At the Boltzmann equation in the hybrid HSE06 level, ZnIn2SnO6 [Ibca] (temperature: 300) shows an average κ<sub>L</sub> at 300 K (HSE06, BTE) of 5.23 W/mK, a HSE06 lattice thermal conductivity along the least conductive direction at 300 K of 5.11 W/mK, a HSE06 anisotropy ratio (max/min) of the lattice thermal conductivity at 300 K of 1.05, a HSE06 average phonon linewidth-to-frequency ratio at 300 K of 3.1 % and an off-diagonal share of the lattice thermal conductivity at 300 K in an HSE06 BTE calculation of 15.95 %. According to Boltzmann equation in the hybrid HSE06, Er<sub>4</sub>O<sub>4</sub>S<sub>3</sub> [Amm2] (temperature: 300) has an average κ<sub>L</sub> at 300 K (HSE06, BTE) of 6.52 W/mK, a κ<sub>L</sub> along the lowest-κ direction at 300 K (HSE06, BTE) of 3.21 W/mK, a max/min LTC anisotropy at 300 K (DFT-HSE06 + BTE) of 2.83, an average phonon broadening relative to mode frequency at 300 K from the BTE with the HSE06 hybrid functional of 1.55 % and an off-diagonal share of the lattice thermal conductivity at 300 K in an HSE06 BTE calculation of 3.84 %. At the Boltzmann equation in the hybrid HSE06 level, In5As3S3 [Pmm2] (temperature: 300) shows an average κ<sub>L</sub> at 300 K (HSE06, BTE) of 5.92 W/mK, a κ<sub>L</sub> along the lowest-κ direction at 300 K (HSE06, BTE) of 3.31 W/mK, a max/min LTC anisotropy at 300 K (DFT-HSE06 + BTE) of 2.62, an average phonon broadening relative to mode frequency at 300 K from the BTE with the HSE06 hybrid functional of 1.63 % and an off-diagonal share of the lattice thermal conductivity at 300 K in an HSE06 BTE calculation of 1.97 %. At the Boltzmann equation in the hybrid HSE06 level, ordered Sr<sub>0.25</sub>Ca<sub>0.75</sub>O [C2/m] (temperature: 300) shows an average κ<sub>L</sub> at 300 K (HSE06, BTE) of 7.50 W/mK, a HSE06 lattice thermal conductivity along the least conductive direction at 300 K of 6.14 W/mK, a max/min LTC anisotropy at 300 K (DFT-HSE06 + BTE) of 1.51, an average phonon broadening relative to mode frequency at 300 K from the BTE with the HSE06 hybrid functional of 2.10 % and an off-diagonal share of the lattice thermal conductivity at 300 K in an HSE06 BTE calculation of 5.00 %. At the Boltzmann equation in the hybrid HSE06 level, ordered Cd<sub>0.75</sub>Zn<sub>0.25</sub>Se [P-43m] (temperature: 300) shows an average κ<sub>L</sub> at 300 K (HSE06, BTE) of 6.88 W/mK, a κ<sub>L</sub> along the lowest-κ direction at 300 K (HSE06, BTE) of 6.88 W/mK, a max/min LTC anisotropy at 300 K (DFT-HSE06 + BTE) of 1.00 and an average phonon broadening relative to mode frequency at 300 K from the BTE with the HSE06 hybrid functional of 2.11 %. At the Boltzmann equation in the hybrid HSE06 level, ordered Mg<sub>0.5</sub>Cd<sub>0.25</sub>Zn<sub>0.25</sub>Se [I-42m] (temperature: 300) shows an average κ<sub>L</sub> at 300 K (HSE06, BTE) of 7.96 W/mK, a κ<sub>L</sub> along the lowest-κ direction at 300 K (HSE06, BTE) of 6.82 W/mK, a max/min LTC anisotropy at 300 K (DFT-HSE06 + BTE) of 1.25, an average phonon broadening relative to mode frequency at 300 K from the BTE with the HSE06 hybrid functional of 0.87 % and an off-diagonal share of the lattice thermal conductivity at 300 K in an HSE06 BTE calculation of 1.12 %. At the Boltzmann equation in the hybrid HSE06 level, zinc manganese fluoride (ZnMnF<sub>6</sub>) [R-3] (temperature: 300) (remark: without scattering by spins) shows an average κ<sub>L</sub> at 300 K (HSE06, BTE) of 3.43 W/mK, a κ<sub>L</sub> along the lowest-κ direction at 300 K (HSE06, BTE) of 3.10 W/mK and a max/min LTC anisotropy at 300 K (DFT-HSE06 + BTE) of 1.33. At the Boltzmann equation in the hybrid HSE06 level, ordered Ga<sub>0.5</sub>Al<sub>0.5</sub>N [Pna2<sub>1</sub>] (temperature: 300) shows an average κ<sub>L</sub> at 300 K (HSE06, BTE) of 111.81 W/mK, a κ<sub>L</sub> along the lowest-κ direction at 300 K (HSE06, BTE) of 110.48 W/mK, a max/min LTC anisotropy at 300 K (DFT-HSE06 + BTE) of 1.03, an average phonon broadening relative to mode frequency at 300 K from the BTE with the HSE06 hybrid functional of 0.32 % and an off-diagonal share of the lattice thermal conductivity at 300 K in an HSE06 BTE calculation of 0.14 %.